## ordered InSb0.125As0.875 (F-43m, #216)
r²SCAN+rVV10 results
remark: may be too low, without LO-TO splitting
highest phonon frequency ω_max: 226 cm-1

## CdZn2O3 (Cc, #9)
r2SCAN results
highest phonon frequency ω_max: 548 cm-1
maximum longitudinal phonon frequency at the Gamma point: 543 cm-1
centroid of the phonon DOS: 296 cm-1
TD derived from the average phonon frequency: 567 K
width of the largest phonon bandgap: 110 cm-1
zero-point energy (ZPE): 55.0 meV per atom